First-principles data

According to vdW-DF-C09, CoPtAgAl (P4mm, tetragonal) has an electronic DOS in a window of about ±0.2 eV centered on the Fermi energy of 0.950 states/eV per atom, a mean Fermi velocity ⟨vF⟩ of 2.669 10⁵ m/s, a spin polarisation in the vicinity of the Fermi level of -55.71 % and a highest spin magnetic moment among all atomic sites of 0.999 μ_B.
At the PBEsol level, SrHg₂Si₂ (Imm2, orthorhombic) (-1.2% biaxial strain in the (001) plane) shows an electronic DOS in a window of about ±0.2 eV centered on the Fermi energy of 0.288 states/eV per atom.
According to PBE, RhNiCu (I4mm, tetragonal) (+2% biaxial strain in the (001) plane) has an electronic DOS in a window of about ±0.2 eV centered on the Fermi energy of 1.256 states/eV per atom, a mean Fermi velocity ⟨vF⟩ of 2.771 10⁵ m/s, a spin polarisation in the vicinity of the Fermi level of -45.96 %, a highest spin magnetic moment among all atomic sites of 0.712 μ_B and a total energy per atom referenced to zero strain of 3.821 meV per atom.
According to rSCAN, Ti₄CrN₅ (Immm, orthorhombic) has an electronic DOS in a window of about ±0.2 eV centered on the Fermi energy of 0.374 states/eV per atom, a spin polarisation in the vicinity of the Fermi level of -7.05 % and a highest spin magnetic moment among all atomic sites of 2.474 μ_B.
According to PBEsol, CoNiB2 (P21/m) (-2.4% uniaxial strain along [001]) (remark: doubtful: the average over energy may be far from the value at the Fermi level itself, and can even change the other way) has an electronic DOS in a window of about ±0.2 eV centered on the Fermi energy of 0.457 states/eV per atom.
At the LAK level, Au3CuSn4 (P2/m) shows an electronic DOS in a window of about ±0.2 eV centered on the Fermi energy of 0.309 states/eV per atom.
According to PBEsol, NbMo (Cmmm, orthorhombic) (+3.6% shear strain between [010] and [001]) has an electronic DOS in a window of about ±0.2 eV centered on the Fermi energy of 0.609 states/eV per atom, a mean Fermi velocity ⟨vF⟩ of 7.723 10⁵ m/s, a total energy per atom referenced to zero strain of 8.382 meV per atom and a shear stress τ of 4.524 GPa.
At the PBE level, Nb₄AsP₃ (C2, monoclinic) (+0.5% biaxial strain in the (001) plane) (remark: doubtful) shows an electronic DOS in a window of about ±0.2 eV centered on the Fermi energy of 0.128 states/eV per atom.
According to PBEsol, CaPd₂Si₂ (I4/mmm, tetragonal) (at 6 GPa) has an electronic DOS in a window of about ±0.2 eV centered on the Fermi energy of 0.527 states/eV per atom.
According to PBE, InCuO (Cmme) (remark: doubtful) has an electronic DOS in a window of about ±0.2 eV centered on the Fermi energy of 0.076 states/eV per atom.
At the AM05 level, TaW (P4/mmm, tetragonal) shows an electronic DOS in a window of about ±0.2 eV centered on the Fermi energy of 0.712 states/eV per atom and a mean Fermi velocity ⟨vF⟩ of 6.657 10⁵ m/s.
According to r2SCAN, SbAl₃P₃As (Pmm2, orthorhombic) has an electronic DOS in a window of about ±0.2 eV centered on the Fermi energy of 0.188 states/eV per atom.
According to PBEsol, NaTl-type LiCd (Fd-3m) has an electronic DOS in a window of about ±0.2 eV centered on the Fermi energy of 0.342 states/eV per atom and a mean Fermi velocity ⟨vF⟩ of 10.09 10⁵ m/s.
At the PBEsol+SOC level, NbAg (Cmmm, orthorhombic) shows an electronic DOS in a window of about ±0.2 eV centered on the Fermi energy of 0.751 states/eV per atom and a mean Fermi velocity ⟨vF⟩ of 5.443 10⁵ m/s.
According to PBE+D3, AuCuIn₂Sn₄ (P3̄m1, trigonal) (-2.4% biaxial strain in the (10-10) plane) has an electronic DOS in a window of about ±0.2 eV centered on the Fermi energy of 0.361 states/eV per atom.
According to r2SCAN, PdCoPt₃Ni₃ (P4̄m2, tetragonal) has an electronic DOS in a window of about ±0.2 eV centered on the Fermi energy of 0.886 states/eV per atom, a spin polarisation in the vicinity of the Fermi level of -64.86 % and a highest spin magnetic moment among all atomic sites of 2.189 μ_B.